1. scheelite zirconium germanate: DD-r2SCANH calculated largest eigenvalue gap in the neighborhood of the Fermi level 6.743 eV, calculated occupied-unoccupied gap 6.743 eV